Simulation summary

## BaCuGe [Pnma], (001) surface
RPBE results
adsorption energy of atomic nitrogen at the GGA-RPBE level: 0.17 eV

## Ir$_2$Rh$_4$P [No. 123], (100) surface
RPBE results
adsorption energy of atomic nitrogen at the GGA-RPBE level: -0.26 eV
adsorption energy of atomic oxygen at the GGA-RPBE level: 0.34 eV
nitrogen adsorption energy minus oxygen adsorption energy calculated with the RPBE functional: -0.60 eV

## AlIr$_2$La$_2$ [No. 15], (11$\bar{1}$) surface
RPBE results
adsorption energy of atomic nitrogen at the GGA-RPBE level: -0.83 eV

## LaNiIn [P-62m], (11-21) surface
RPBE results
adsorption energy of atomic nitrogen at the GGA-RPBE level: -0.89 eV

## HfHoN$_2$ [No. 123], (110) surface
RPBE results
adsorption energy of atomic nitrogen at the GGA-RPBE level: 0.65 eV

## GaNiY [No. 62], (101) surface
RPBE results
adsorption energy of atomic nitrogen at the GGA-RPBE level: -1.08 eV

## NiLaP [No. 194], (10$\bar{1}$2) surface
RPBE results
adsorption energy of atomic nitrogen at the GGA-RPBE level: -0.62 eV

## Ir$_2$ErSi$_2$ [No. 139], (001) surface
RPBE results
adsorption energy of atomic nitrogen at the GGA-RPBE level: -1.20 eV
adsorption energy of atomic oxygen at the GGA-RPBE level: -1.68 eV
nitrogen adsorption energy minus oxygen adsorption energy calculated with the RPBE functional: 0.48 eV

## Ni$_2$TbP$_2$ [No. 139], (103) surface
RPBE results
adsorption energy of atomic nitrogen at the GGA-RPBE level: -0.10 eV
adsorption energy of atomic oxygen at the GGA-RPBE level: -0.73 eV
nitrogen adsorption energy minus oxygen adsorption energy calculated with the RPBE functional: 0.63 eV

## Rh$_3$CoP$_2$ [No. 115], (101) surface
RPBE results
adsorption energy of atomic nitrogen at the GGA-RPBE level: 1.18 eV
adsorption energy of atomic oxygen at the GGA-RPBE level: 0.92 eV
nitrogen adsorption energy minus oxygen adsorption energy calculated with the RPBE functional: 0.26 eV

## Co2Rh4AsP2 [I4mm], (001) surface
RPBE results
adsorption energy of atomic nitrogen at the GGA-RPBE level: -0.22 eV
adsorption energy of atomic oxygen at the GGA-RPBE level: 0.75 eV
nitrogen adsorption energy minus oxygen adsorption energy calculated with the RPBE functional: -0.97 eV

## Os$_3$LuB$_2$ [No. 191], (10$\bar{1}$0) surface
RPBE results
adsorption energy of atomic nitrogen at the GGA-RPBE level: -1.65 eV

## tetragonal CaNd₂SnC(1 0 0) surface [P4/mmm]
RPBE results
adsorption energy of atomic nitrogen at the GGA-RPBE level: -1.38 eV

## Rh$_6$MgGe$_4$ [No. 187], (10$\bar{1}$0) surface
RPBE results
adsorption energy of atomic nitrogen at the GGA-RPBE level: 0.70 eV
adsorption energy of atomic oxygen at the GGA-RPBE level: 0.19 eV
nitrogen adsorption energy minus oxygen adsorption energy calculated with the RPBE functional: 0.51 eV

## LaMgSi [Pnma], (101) surface
RPBE results
adsorption energy of atomic nitrogen at the GGA-RPBE level: -2.01 eV

## B2 ZrRu [Pm-3m], (110) surface
RPBE results
adsorption energy of atomic nitrogen at the GGA-RPBE level: -0.94 eV

## PbIr$_2$Th$_2$ [No. 65], (010) surface
RPBE results
adsorption energy of atomic nitrogen at the GGA-RPBE level: -0.37 eV

## Zn$_2$MgCa$_2$ [No. 127], (001) surface
RPBE results
adsorption energy of atomic nitrogen at the GGA-RPBE level: -1.03 eV

## Ir3Zn [Imm2], (100) surface
RPBE results
adsorption energy of atomic nitrogen at the GGA-RPBE level: -0.16 eV
adsorption energy of atomic oxygen at the GGA-RPBE level: 0.57 eV
nitrogen adsorption energy minus oxygen adsorption energy calculated with the RPBE functional: -0.73 eV

## SnRuPr [No. 62], (101) surface
RPBE results
adsorption energy of atomic nitrogen at the GGA-RPBE level: -0.01 eV

## HoRu3C [Pm-3m], (100) surface
RPBE results
adsorption energy of atomic nitrogen at the GGA-RPBE level: -1.50 eV

## AlRh$_2$Y$_2$ [No. 15], (11$\bar{1}$) surface
RPBE results
adsorption energy of atomic nitrogen at the GGA-RPBE level: -1.19 eV

## PbCuLa [No. 186], (10$\bar{1}$2) surface
RPBE results
adsorption energy of atomic nitrogen at the GGA-RPBE level: -1.33 eV

## Th2Ru2Pb [Cmmm], (010) surface
RPBE results
adsorption energy of atomic nitrogen at the GGA-RPBE level: -0.32 eV

## Ru$_2$Ni$_6$Pa$_2$P [No. 38], (010) surface
RPBE results
adsorption energy of atomic nitrogen at the GGA-RPBE level: -0.87 eV

## LaRuGa [Pnma], (101) surface
RPBE results
adsorption energy of atomic nitrogen at the GGA-RPBE level: -0.32 eV

## ScThSb [No. 139], (001) surface
RPBE results
adsorption energy of atomic nitrogen at the GGA-RPBE level: -1.87 eV

## orthorhombic TbPdGa₂(0 1 0) surface [Cmcm]
RPBE results
adsorption energy of atomic nitrogen at the GGA-RPBE level: -0.44 eV

## Ir$_3$Co$_5$P$_4$ [No. 111], (001) surface
RPBE results
adsorption energy of atomic nitrogen at the GGA-RPBE level: -0.98 eV
adsorption energy of atomic oxygen at the GGA-RPBE level: 0.12 eV
nitrogen adsorption energy minus oxygen adsorption energy calculated with the RPBE functional: -1.10 eV

## Ru$_3$NdB$_2$ [No. 191], (10$\bar{1}$0) surface
RPBE results
adsorption energy of atomic nitrogen at the GGA-RPBE level: -1.40 eV

## BiAgEu [No. 194], (10$\bar{1}$2) surface
RPBE results
adsorption energy of atomic nitrogen at the GGA-RPBE level: 1.04 eV

## TbIr2Si2 [I4/mmm], (001) surface
RPBE results
adsorption energy of atomic nitrogen at the GGA-RPBE level: -1.13 eV